First-principles data

When the reaction Mo(cht)(CO)3 → Mo(cht)(CO)2* + CO (Mo(cht)(CO)3 = tricarbonyl(cycloheptatriene)molybdenum) at a full inhibitor layer of acetic acid (bound by AcOH + NH2* → C2H3O2* + NH3; 4.3 per nm²), less one molecule per cell, on amorphous Si3N4 with 4.3 NH2 and 4.3 NH per nm² (1.16 nm² cell, gas at 10 Pa) is calculated with transition-state theory on HSE06-D3(BJ)//r2SCAN+rVV10 (remark: not checked against measurements; its edge-sharing tetrahedra may be unusually reactive; one patch of a glass that a learned potential made; the slab has a lower form; with estimated vibrations), the log10 of the rate constant of the reaction from the adsorbed state in s⁻¹ (250 °C) is -4.1.

When the reaction Ru(tmm)(CO)3 → Ru(tmm)(CO)2* + CO (Ru(tmm)(CO)3 = tricarbonyl(trimethylenemethane)ruthenium) at a full inhibitor layer of butylphosphonic acid (bound by BuPO3H2 + OH* → PC4H10O3* + H2O; 1.4 per nm²), less one molecule per cell, on native oxide of tungsten, modeled as amorphous WO3 with 4.1 OH per nm² (1.46 nm² cell, gas at 10 Pa) is calculated with transition-state theory on rev-vdW-DF2//r2SCAN+rVV10 (remark: not checked against measurements; an unconfirmed saddle; one patch of a glass that a learned potential made; with estimated vibrations), the log10 of the rate constant of the reaction from the adsorbed state in s⁻¹ (250 °C) is -2.1.

We ran transition-state theory on HSE06-D3(BJ)//r2SCAN+rVV10 on the reaction SiH3(nBu) → SiH2(nBu)* + H* (SiH3(nBu) = butylsilane) on amorphous Al2O3 with 7.2 OH per 100 Å² of surface (1.11 nm² cell, gas at 10 Pa) (remark: r2SCAN+rVV10 missed its lab check on sticking probabilities; includes a surface proton's move; one patch of a glass that a learned potential made; the slab has a lower form; with estimated vibrations) and found that its log10 of the rate constant of the reaction from the adsorbed state in s⁻¹ (250 °C) is 2.0.

We ran transition-state theory on rev-vdW-DF2//r2SCAN+rVV10 on the reaction Ta(NMe2)5 → Ta(NMe2)4* + NMe2* (Ta(NMe2)5 = pentakis(dimethylamido)tantalum) at a full inhibitor layer of butanethiol (bound by BuSH → C4H9S* + ½ H2; 6.1 per nm²), less one molecule per cell, on Cu (111), bare (1.48 nm² cell, gas at 10 Pa) (remark: not checked against measurements; a surface atom is drawn up, over an unknown barrier; an unconfirmed saddle; with estimated vibrations) and found that its log10 of the rate constant of the reaction from the adsorbed state in s⁻¹ (250 °C) is -11.9.

When the reaction O-H* + Hf(NMe2)4 → O-Hf(NMe2)3* + HNMe2 (Hf(NMe2)4 = tetrakis(dimethylamido)hafnium) at a full inhibitor layer of butylphosphonic acid (bound by BuPO3H2 + OH* → PC4H10O3* + H2O; 4.5 per nm²), less one molecule per cell, on hydroxylated monoclinic ZrO2(-111), with 4.5 bridging OH per nm² (1.33 nm² cell, gas at 10 Pa) is calculated with transition-state theory on optB88-vdW//r2SCAN+rVV10 (remark: not checked against measurements; a higher saddle may lie on the way; an unconfirmed saddle; the reference layer relaxed to a lower form; with estimated vibrations), the log10 of the rate constant of the reaction from the adsorbed state in s⁻¹ (250 °C) is -8.7.

We ran transition-state theory on optB88-vdW//r2SCAN+rVV10 on the reaction [C4H7O2]* + Ru(EtCp)2 → EtCp* + [C4H7O2]Ru(EtCp) (Ru(EtCp)2 = bis(ethylcyclopentadienyl)ruthenium) at a full inhibitor layer of butanoic acid (bound by nPrCOOH + OH* → C4H7O2* + H2O; 3.4 per nm²), less one molecule per cell, on amorphous SiO2 with 4.1 OH per nm² (1.45 nm² cell, gas at 10 Pa) (remark: not checked against measurements; from a constrained structure, not a true saddle; one patch of a glass that a learned potential made; the slab has a lower form; with estimated vibrations) and found that its log10 of the rate constant of the reaction from the adsorbed state in s⁻¹ (250 °C) is -25.7.

When the reaction HfCl4 → HfCl3* + Cl* at a full inhibitor layer of 2,2,6,6-tetramethyl-3,5-heptanedione (enol) (bound by Hthd + OH* → C11H19O2* + H2O; 1.7 per nm²) on amorphous HfO2 with 6.7 OH per 100 Å² of surface (1.19 nm² cell, gas at 10 Pa) is calculated with transition-state theory on rev-vdW-DF2//r2SCAN+rVV10 (remark: not checked against measurements; from a constrained structure, not a true saddle; one patch of a glass that a learned potential made; the top may be a constrained point on the way into the layer; with estimated vibrations), the log10 of the rate constant of the reaction from the adsorbed state in s⁻¹ (250 °C) is -2.0.

We ran transition-state theory on rev-vdW-DF2//r2SCAN+rVV10 on the reaction [C5H7O2]* + RuCpEt(CO)2 → [C5H7O2]Ru(C5H5)Et(CO)* + CO (RuCpEt(CO)2 = dicarbonyl(cyclopentadienyl)(ethyl)ruthenium) at a full inhibitor layer of acetylacetone (enol) (bound by Hacac → C5H7O2* + ½ H2; 2.5 per nm²), less one molecule per cell, on Ru (0001), bare (1.57 nm² cell, gas at 10 Pa) (remark: not checked against measurements; from a constrained structure, not a true saddle; with estimated vibrations) and found that its log10 of the rate constant of the reaction from the adsorbed state in s⁻¹ (250 °C) is 0.1.

We ran transition-state theory on optB88-vdW//r2SCAN+rVV10 on the reaction Hf(NEtMe)4 → Hf(NEtMe)3* + NEtMe* (Hf(NEtMe)4 = tetrakis(ethylmethylamido)hafnium) at a full inhibitor layer of pyridine (bound by pyridine → C5H4N* + ½ H2; 4.7 per nm²), less one molecule per cell, on W (110), bare (1.48 nm² cell, gas at 10 Pa) (remark: not checked against measurements; from a constrained structure, not a true saddle; with estimated vibrations) and found that its log10 of the rate constant of the reaction from the adsorbed state in s⁻¹ (250 °C) is -27.1.

When the reaction O-[C5H13O2Si]* + HfCl4 → O-HfCl3* + [C5H13O2Si]Cl* at a full inhibitor layer of trimethoxy(propyl)silane (bound by Si(nPr)(OMe)3 + H* → SiC5H13O2* + CH4O; 2.0 per nm²) on amorphous TiO2 with 4.1 OH per 100 Å² of surface (1.46 nm² cell, gas at 10 Pa) is calculated with transition-state theory on HSE06-D3(BJ)//r2SCAN+rVV10 (remark: not checked against measurements; from a constrained structure, not a true saddle; one patch of a glass that a learned potential made; the top may be a constrained point on the way into the layer; with estimated vibrations), the log10 of the rate constant of the reaction from the adsorbed state in s⁻¹ (250 °C) is 5.4.

We ran transition-state theory on HSE06-D3(BJ)//r2SCAN+rVV10 on the reaction Ru(tmm)(CO)3 → Ru(tmm)(CO)2* + CO (Ru(tmm)(CO)3 = tricarbonyl(trimethylenemethane)ruthenium) at a full inhibitor layer of ethanol (bound by EtOH + OH* → C2H5O* + H2O; 4.7 per nm²) on amorphous Ta2O5 with 4.7 OH per 100 Å² of surface (1.27 nm² cell, gas at 10 Pa) (remark: not checked against measurements; a surface atom is drawn up, over an unknown barrier; from a constrained structure, not a true saddle; one patch of a glass that a learned potential made; the slab has a lower form; with estimated vibrations) and found that its log10 of the rate constant of the reaction from the adsorbed state in s⁻¹ (250 °C) is -23.3.

When the reaction Si-H* + Hf(NMe2)4 → Si-NMe2* + HfH(NMe2)3 (Hf(NMe2)4 = tetrakis(dimethylamido)hafnium) at a full inhibitor layer of butylphosphonic acid (bound by BuPO3H2 + H* → PC4H10O3* + H2; 5.1 per nm²), less one molecule per cell, on Si(100)-(2×1), with one H on each dimer atom (1.18 nm² cell, gas at 10 Pa) is calculated with transition-state theory on rev-vdW-DF2//r2SCAN+rVV10 (remark: not checked against measurements; a structure isn't fully relaxed; a surface atom is drawn up, over an unknown barrier; from a constrained structure, not a true saddle; other bonds change too; with estimated vibrations), the log10 of the rate constant of the reaction from the adsorbed state in s⁻¹ (250 °C) is -30.7.

We ran transition-state theory on HSE06-D3(BJ)//r2SCAN+rVV10 on the reaction BuSH → SBu* + H* (by S-H scission; BuSH = butanethiol) on amorphous MoO3 with 4.1 OH per nm² (a model of molybdenum's native oxide) (1.46 nm² cell, gas at 10 Pa) (remark: r2SCAN+rVV10 missed its lab check on sticking probabilities; an upper limit; from a constrained structure, not a true saddle; one patch of a glass that a learned potential made; with estimated vibrations) and found that its log10 of the rate constant of the reaction from the adsorbed state in s⁻¹ (250 °C) is 0.7.

When the reaction [C5H4N]* + Mo(PhEt)2 → [C5H4N]Mo(PhEt)* + PhEt (Mo(PhEt)2 = bis(ethylbenzene)molybdenum) at a full inhibitor layer of pyridine (bound by pyridine → C5H4N* + ½ H2; 4.5 per nm²) on clean TiN(100) (1.78 nm² cell, gas at 10 Pa) is calculated with transition-state theory on optB88-vdW//r2SCAN+rVV10 (remark: not checked against measurements; from a constrained structure, not a true saddle; its electronic state is in doubt; with estimated vibrations), the log10 of the rate constant of the reaction from the adsorbed state in s⁻¹ (250 °C) is -44.5.

We ran transition-state theory on optB88-vdW//r2SCAN+rVV10 on the reaction Ru(tmm)(CO)3 → Ru(tmm)(CO)2* + CO (Ru(tmm)(CO)3 = tricarbonyl(trimethylenemethane)ruthenium) at a full inhibitor layer of butanethiol (bound by BuSH + OH* → C4H9S* + H2O; 3.8 per nm²), less one molecule per cell, on OH-terminated disordered RuO2 layer on Ru(0001) at 3.8 OH/nm², modelling native ruthenium oxide (1.57 nm² cell, gas at 10 Pa) (remark: not checked against measurements; a spectator ligand has slipped on or left its metal; an unconfirmed saddle; its electronic state is in doubt; one patch of a glass that a learned potential made; the reference layer relaxed to a lower form; with estimated vibrations) and found that its log10 of the rate constant of the reaction from the adsorbed state in s⁻¹ (250 °C) is -12.1.

We ran transition-state theory on rev-vdW-DF2//r2SCAN+rVV10 on the reaction O-H* + Ru(tmm)(CO)3 → O-Ru(CO)3(tmm·H)* (Ru(tmm)(CO)3 = tricarbonyl(trimethylenemethane)ruthenium) at a full inhibitor layer of butylphosphonic acid (bound by BuPO3H2 + OH* → PC4H10O3* + H2O; 5.6 per nm²), less one molecule per cell, on Cu2O(100) with 5.6×10¹⁴ cm⁻² bridging OH (copper native oxide model) (1.43 nm² cell, gas at 10 Pa) (remark: not checked against measurements; from a constrained structure, not a true saddle; the reference layer relaxed to a lower form; with estimated vibrations) and found that its log10 of the rate constant of the reaction from the adsorbed state in s⁻¹ (250 °C) is -39.4.